Calculated properties

Calculations on Ba₃Cr₂O₈ (R3̄m) (+2.25% isotropic strain within the (101̄0) plane) with r²SCAN yield a strain normal to the (10-10) plane of -2.167 %. Calculations on ScIn₃S₆ (R3̄) (+1% isotropic strain within the (101̄0) plane) with r²SCAN yield a strain normal to the (10-10) plane of -0.936 %. Calculations on 3R-InSe (+1.2% isotropic strain within the (101̄0) plane) with HSE06+D3 yield a strain normal to the (10-10) plane of -0.471 %. Calculations on HfTaC2 (R-3m) (-1% biaxial strain in the (10-10) plane) with r²SCAN yield a strain normal to the (10-10) plane of 0.560 %. With r²SCAN, we obtain for ordered ScTe₀.₅S₀.₅ (R3m) (+2% isotropic strain within the (101̄0) plane) a strain normal to the (10-10) plane of -1.291 %. Calculations on Mg₂Hg₃Zn₂Te₇ (R3m) (-2.25% isotropic strain within the (101̄0) plane) with r²SCAN yield a strain normal to the (10-10) plane of 2.215 %. Calculations on beta-CeZnPO (-0.75% isotropic strain within the (101̄0) plane) with GGA-PBEsol yield a strain normal to the (10-10) plane of 0.520 %. With r²SCAN, we obtain for D024 TiPt₃ (+1.5% isotropic strain within the (101̄0) plane) a strain normal to the (10-10) plane of -1.194 %. With r²SCAN, we obtain for Zr₃TaNb₈ (R3m) (+1% isotropic strain within the (101̄0) plane) a strain normal to the (10-10) plane of -1.337 %. With r2SCAN+D3(BJ), we obtain for SnS₂ (R3̄m) (+1% isotropic strain within the (101̄0) plane) a strain normal to the (10-10) plane of -0.339 %. Calculations on Mg₂Sn₅S₅Se₂ (R3m) (-0.8% isotropic strain within the (101̄0) plane) with r²SCAN yield a strain normal to the (10-10) plane of 0.754 %. With GGA-PBEsol, we obtain for ordered Hf₀.₇₅Ti₀.₂₅Fe₂ (R3m) (-1.5% isotropic strain within the (101̄0) plane) (remark: doubtful) a strain normal to the (10-10) plane of 1.236 %.